Calculated properties

Within transition-state theory on rev-vdW-DF2//r2SCAN+rVV10, tricarbonyl(2,3-dimethylbutadiene)ruthenium adsorbed on Ru(0001) with a (2×2) overlayer of 0.25 ML O in hcp hollow sites (slab cell with a surface area of 1.01 nm²) (remark: not checked against measurements) is found to have an Ea(molecular desorption, 250 °C) in the Arrhenius rate law of 3.06 eV, a log10 of the molecular desorption rate constant in s⁻¹ at 150 °C of -14.7, a log10 of the molecular desorption rate constant in s⁻¹ at 250 °C of -7.7, a log10 of the molecular desorption rate constant in s⁻¹ at 350 °C of -3.0 and a log10 of the molecular desorption rate constant in s⁻¹ at 450 °C of 0.4.

Within transition-state theory on ωB97M-V//r2SCAN+rVV10, NH3 adsorbed on a full inhibitor layer of (dimethylamino)trimethylsilane (bound by SiMe3(NMe2) + H* → SiC3H9* + C2H7N; 2.8 per nm²) on amorphous SiO2 with 4.1 OH per nm² (1.45 nm² cell) (remark: r2SCAN+rVV10 missed its lab check on layers' densities and losses; one patch of a glass that a learned potential made; the slab has a lower form) is found to have an Ea(molecular desorption, 250 °C) in the Arrhenius rate law of 0.25 eV, a log10 of the molecular desorption rate constant in s⁻¹ at 150 °C of 12.0, a log10 of the molecular desorption rate constant in s⁻¹ at 250 °C of 12.5, a log10 of the molecular desorption rate constant in s⁻¹ at 350 °C of 12.9 and a log10 of the molecular desorption rate constant in s⁻¹ at 450 °C of 13.2.